First-principles data

HSE06 gives Bi1 Cl2 K1 O4 S1 [P212121, No. 19] a high-frequency dielectric constant of 2.91, a refractive index (RI) of 1.71, a Δn of 0.044, a sub-gap reflectivity R of 0.068 and an electronic contribution to the polarizability of 16.7 Å³ per formula unit.